DFT results

r2SCAN+rVV10 predicts that Ag₃VSe₄ (space group No. 215) has an energy above the ground-state hull of 66 meV/atom, a cohesive energy of 3.49 eV atom⁻¹ and a density ρ of 5.09 g/cc. HSE06 gives BaZnO₂ (space group No. 152) an electronic dielectric constant of 3.60, a refractive index of 1.90, an optical anisotropy Δn of 0.009, a sub-bandgap reflectance of 0.096 and an optical polarizability of 7.45 Å³ per formula unit. r2SCAN+rVV10 predicts that IrSbSe₄ (space group No. 12) (remark: without LO-TO splitting) has a highest Γ-point phonon frequency of 242 cm-1. r2SCAN predicts that Ni₇Pt (space group No. 225) has an average Ni vibrational frequency ωav of 201 cm-1 and an average Pt vibrational frequency ωav of 142 cm-1.